First-principles data

Ag2CdSiTe3S (space group Cm) was studied in HSE06, where its computed minimum direct energy gap equals 1.27 eV.

B3 MgO was studied in HSE06, where its a-axis lattice thermal conductivity at 300 K (BTE, HSE06) equals 122.92 W/mK, its κ_lat along the b axis at 300 K from the phonon Boltzmann equation in HSE06 equals 122.92 W/mK, its HSE06 lattice thermal conductivity κ_lat in the c direction at 300 K from the phonon Boltzmann equation equals 122.92 W/mK, its phonon MFP at 50% of cumulative κ_L at 300 K from the HSE06 Boltzmann transport equation equals 63.7 nm, its direction-averaged LTC in the isotopically pure limit at 300 K (phonon BTE at the HSE06 level) equals 138.42 W/mK and its four-phonon scattering rate normalized to the total rate for heat-carrying phonons at 300 K (BTE at the HSE06 level) equals 4.0 %. In experiments on MgO (Fm-3m), the thermal conductivity is 38 W/(m K) (polycrystal, 311 K, spectroscopically pure). In experiments on MgO (cubic, Fm-3m), the thermal conductivity is 36 W/(m K).

The (134̄1) face of Ga₃O₃(AsO₄) (space group R3m) was studied in r2SCAN, where its γ_surf equals 1.4 J/m².

Within r2SCAN, Ba₂VO₄ (space group P2₁/c) is found to have a mass density of 5.35 g cm⁻³, an E_compound − E_competing phases of -7 meV atom⁻¹ and an E_coh of 5.86 eV/atom.

CdInSbTe (space group Pmn2₁) (temperature: 300) was studied in r2SCAN, where its c-axis κ_lat at 300 K from first-principles Boltzmann transport (r²SCAN) equals 5.13 W/mK.

Within r2SCAN, BaRhP (space group P2₁3) is found to have a r.m.s. velocity on the Fermi surface of 4.16 10⁵ m/s, a plasma frequency ω_p along a of 2.29 eV, a plasma frequency along the b axis of 2.29 eV and a plasma frequency ω_p along c of 2.29 eV.

Mn₂AlSi₂ (space group C2/m) was studied in r2SCAN, where its mean atomic volume equals 13 Å^3/atom.

Within Boltzmann equation in r2SCAN+U, Na₂Ni₃O₅ (space group P1̄) is found to have a proportion of κ_lat due to intermode phonon tunnelling at 300 K (Boltzmann transport, r²SCAN+U) of 5.33 % and a r2SCAN+U BTE mode-averaged phonon linewidth normalized by frequency at 300 K of 1.29 %.

Within r2SCAN+rVV10, ZnGa2GeN4 (space group I-42m) is found to have a shear modulus of 107 GPa and an elastic modulus (E) of 273 GPa.

Within Boltzmann equation in r2SCAN, Ca₂Ga₄Si₅O₁₈ (space group Cccm) is found to have a ratio of coherence conductivity κ_c to total lattice thermal conductivity κ_L at 300 K (BTE with the r2SCAN functional) of 18.76 % and an average phonon broadening relative to mode frequency at 300 K from the BTE with the r2SCAN functional of 2.23 %.

ZnSnSbP (space group Cc) was studied in HSEsol, where its computed minimum direct energy gap equals 0.98 eV, its mass density equals 5.37 g cm⁻³ and its E_compound − E_competing phases equals 25 meV atom⁻¹.

Within r2SCAN, V5Ga2C3 (space group R-3m) is found to have a net spin moment of 0.0 μB per atom.

CsPd2O3 (space group R-3m) was studied in HSE06, where its computed minimum direct energy gap equals 2.33 eV, its computed band gap including spin-orbit coupling equals 1.95 eV, its mass density equals 5.86 g cm⁻³ and its E_compound − E_competing phases equals -41 meV atom⁻¹.

Within PBEsol, Ti₃OsB₄ (space group Amm2) is found to have a B_0 of 259 GPa.

Within r2SCAN+rVV10, GaSI (space group I4₁/a) is found to have a wavenumber of the lowest optical phonon at the Γ point of 20 cm^-1 and a highest phonon frequency at Γ with the non-analytical term correction of 365 cm^-1.

Within r2SCAN, the (100) surface of KPaO3 (space group Pm-3m) (remark: may be polar) is found to have a γ_surf of 1.4 J/m².

Within r2SCAN, CuPtSbS₃ (space group P2₁2₁2₁) is found to have a mean atomic volume of 20 Å^3/atom.

NbCoB2 (space group Pnma) was studied in r2SCAN, where its width of the hyperbolic energy window equals 0.00 eV, its C* equals 4, its color coordinate L* equals 77, its color coordinate a* equals -1, its yellowness (b*) equals 4 and its lowest plasma energy ħω_p over all polarisations equals 2.15 eV.

Rb₂CrO₃ (space group P2₁/m) was studied in r2SCAN+U, where its computed energy band gap equals 1.7 eV.

Cu5SnO4(BO3)2 (space group P21/c) was studied in r2SCAN+U (remark: the magnetic order is undecided), where its max. atomic moment equals 0.71 Bohr magnetons, its magnetization equals 0.06 T and its magnetic energy difference ΔE = E_other − E_FM (lowest-energy other order) equals -9 meV per magnetic atom.

Within r2SCAN+U+rVV10, orthoferrite TmFeO₃ is found to have a mass density of 8.34 g cm⁻³ and an E_compound − E_competing phases of -39 meV atom⁻¹. In experiments on it, the density is 8.155 g/cm³ (single crystal, X-ray density, X-ray diffraction).

Within HSE06, huntite-type LaSc₃(BO₃)₄ is found to have a computed minimum direct energy gap of 6.50 eV, a computed band gap including spin-orbit coupling of 6.38 eV, a mass density of 3.80 g cm⁻³ and an E_compound − E_competing phases of -11 meV atom⁻¹. Measurements on LaSc3(BO3)4 (monoclinic, C2/c) find a density of 3.8 g/cm³ (single crystal, undoped).

Within strained cells' levels (r2SCAN, without spin-orbit coupling), Cu₂CdSiSe₃S (space group Cm) is found to have a deformation potential Ξ of the conduction band of 5.8 eV.

rock salt RaS was studied in LDA, where its reflectivity at 58.4 nm (TDDFT) equals 15.8 %, its reflectivity at 30.4 nm (TDDFT) equals 0.22 %, its inverse absorption coefficient α⁻¹ at 58.4 nm from time-dependent density functional theory equals 7.7 nm and its inverse absorption coefficient α⁻¹ at 30.4 nm from time-dependent density functional theory equals 128.2 nm.